Simulation summary

Ta5Cr4 intermetallic in I4/mmm, -2% biaxial strain in the (110) plane / LAK / density of states within about 0.2 eV of the Fermi energy 0.740 states/eV per atom
PdSiP2 in Ima2 / r²SCAN / density of states within about 0.4 eV of the Fermi energy 0.348 states/eV per atom
C9H7P3 in P-1, -1% biaxial strain in the (001) plane / HSE06+D3 / lattice parameter a 4.198 angstrom / cell length b 9.304 angstrom / c 13.86 angstrom / crystal density 1.307 g cm⁻³ / nearest-neighbor distance averaged over all atoms 1.234 angstrom / shortest P–neighbor distance in the first coordination shell 1.542 angstrom
MgInAsSe in R3m / GGA-PBEsol / atomic volume 27.4 Å^3/atom
NaBrF6 in R-3m / rSCAN (remark: doubtful) / mh* (harmonic average over directions) 4.329 m0
UBi2O6 in P-3m1, +3% biaxial strain in the (0001) plane, other dimensions held / SevenNet-0+D3(BJ) (machine-learned potential) / E_strain 25.70 meV/atom / average of the two in-plane principal stresses (tension taken as positive) 9.118 GPa
CaInBr3 (calcium indium bromide) in Pnma / LDA (remark: without LO-TO splitting) / maximum zone-center phonon frequency (no LO-TO splitting) 259 cm^-1
Ru2NiAl3 intermetallic in P4/mmm / GGA-PBEsol / density of states within about 0.2 eV of the Fermi energy 0.567 states/eV per atom
In2GaP2As in Immm, at 5 GPa / WC / density of states within about 0.2 eV of the Fermi energy 0.506 states/eV per atom
Sc2TaC2 (scandium tantalum carbide) in C2/c / r²SCAN-L / theoretical band gap 0.00 eV
CuCl2 (copper(II) chloride), nanosheet / r²SCAN / density of states within about 0.2 eV of the Fermi energy 1.006 states/eV per atom
Mg2Cd2S3Se in R-3m / SevenNet-0 (machine-learned potential) / Debye temperature ΘD from the average sound velocity 295.4 K